Computed values

| Formula | Symmetry | Case | Theory | Remark | Result |
|---|---|---|---|---|---|
| monoclinic hafnia | No. 14 | Sr(Hf)-Sn(Hf), charge -2, atom: Sr with 7 O at 2.29 to 2.49 Å, part of the defect | PBEsol ΔSCF on r2SCAN geometries | such values missed their lab check, which had only other elements | ΔEB(Sr 3d) relative to Sr_Hf (q = -2) 0.11 eV |
| antiferrodistortive STO | - | Cd(Ti) center, charge -2, atom: Sr with 12 O at 2.59 to 2.98 Å, 3.4 Å from the defect | r2SCAN ΔSCF | such values missed their lab check, which had only other elements | Sr 3d binding energy shift with respect to the pristine bulk 0.15 eV; Sr 3d BE shift due to initial-state effects, relative to the perfect lattice 0.16 eV; screening contribution to the Sr 3d binding-energy shift with respect to the pristine crystal -0.01 eV |